Compound & System & Method & Remark & Average bond length d_avg of surface O coordinated to 3 metal atoms [angstrom] & Mean Bader charge of 3-coordinate oxygen at the surface [e] & Average bond length d_avg of surface O coordinated to 4 metal atoms [angstrom] & Mean Bader charge of 4-coordinate oxygen at the surface [e] \\
\hline
free-standing (001) slab of antipolar orthorhombic (Pbca) Hf₀.₅Zr₀.₅O₂ with 6 cation layers & alternating Hf/Zr planes, 2 F substituting for each of 2 O per 53 Å² per side, indexed to a 10.0 × 5.2 × 5.1 Å cell & r2SCAN+rVV10 & not checked against measurements & 2.10 & -1.31 & 2.20 & -1.35 \\